Compound; Case; Method; Remark; Result
(101) surface of α-cristobalite SiO2 with 4.9 Q³ silanols per nm²; "reaction O-B(OMe)2* + H2O → O-B(OH)(OMe)* + MeOH (co-reactant's ligand exchange; following O-H* + B(OMe)3 → O-B(OMe)2* + MeOH; the grafted B is bonded to one O of the surface), slab area 1.63 nm² per cell"; transition-state theory on r2SCAN+rVV10; "this method missed its lab check on barriers; a higher saddle may lie on the way; the products lie above the transition state"; "log10 of the rate of crossing the barrier in s⁻¹ (from the gas at 1 Torr, per free site, 100 °C) 1.3; log10 of the rate of crossing the barrier in s⁻¹ (from the gas at 1 Torr, per free site, 200 °C) 1.1; log10 of the rate of crossing the barrier in s⁻¹ (from the gas at 1 Torr, per free site, 300 °C) 1.0; log10 of the rate of crossing the barrier in s⁻¹ (from the gas at 1 Torr, per free site, 400 °C) 1.0; log10 of the rate constant of crossing the barrier in s⁻¹ (from the adsorbed state, 100 °C) 2.8; log10 of the rate constant of crossing the barrier in s⁻¹ (from the adsorbed state, 200 °C) 4.6"
Si(110), with one F on each top Si atom; "etch step (*Si)(*SiF)SiF2 + HCl(g) → (*Si)SiClF2 + *SiHF (HCl breaking the Si-Si chain bond; once the site has reacted with 1 F2), 1.25 nm² cell"; transition-state theory on r2SCAN+rVV10; this method missed its lab check on barriers; "log10 of the rate of crossing the barrier in s⁻¹ (from the gas at 1 Torr, per free site, 25 °C) -20.2; log10 of the rate of crossing the barrier in s⁻¹ (from the gas at 1 Torr, per free site, 250 °C) -10.4; log10 of the rate of crossing the barrier in s⁻¹ (from the gas at 1 Torr, per free site, 600 °C) -5.1; log10 of the rate constant of crossing the barrier in s⁻¹ (from the adsorbed state, 25 °C) -14.9; log10 of the rate constant of crossing the barrier in s⁻¹ (from the adsorbed state, 250 °C) -3.6; log10 of the rate constant of crossing the barrier in s⁻¹ (from the adsorbed state, 600 °C) 2.4"
Ge(111) with one F on each top Ge atom; "etch step (*Ge)2GeF2 + Cl2(g) → (*Ge)GeClF2 + *GeCl (Cl2 breaking the Ge-Ge back bond; once the site has reacted with 1 F2), 1.25 nm^2 surface supercell"; transition-state theory on ωB97M-V//r2SCAN+rVV10; "r2SCAN+rVV10 missed its lab check on barriers; a lower path may exist; an adsorbed atom starts beneath the surface; its electronic state is in doubt"; "log10 of the rate of crossing the barrier in s⁻¹ (from the gas at 1 Torr, per free site, 25 °C) -18.9; log10 of the rate of crossing the barrier in s⁻¹ (from the gas at 1 Torr, per free site, 250 °C) -9.7; log10 of the rate of crossing the barrier in s⁻¹ (from the gas at 1 Torr, per free site, 600 °C) -4.7; log10 of the rate constant of crossing the barrier in s⁻¹ (from the adsorbed state, 25 °C) -12.3; log10 of the rate constant of crossing the barrier in s⁻¹ (from the adsorbed state, 250 °C) -1.8"